Computed values

compound	space group	system	theory	remark	isotropic ¹¹⁹Sn hyperfine coupling constant A_iso [MHz]	¹¹⁹Sn dipolar hyperfine coupling T (A∥ = a_iso + 2T) [MHz]
rutile SnO2	P4_2/mnm, no. 136	Ca incorporated on the Sn sublattice (Ca_Sn), charge +1, spin 3/2, about Cs symmetry, nucleus: Sn with 6 O at 2.00 to 2.11 Å, 2.09 Å from the atom with the most spin	DD-PBE0 on HSE06 geometries	the ground state is unsure; the isotropic part lacks core polarization	112	-0.46